Calculated properties

We ran DFT-r2SCAN on cubic In2O3 and found that its d(O–In) for the 4th nearest In atom is 2.23 angstrom and its O–In stretching force constant for the 4th nearest In atom is 3.3 eV/Å².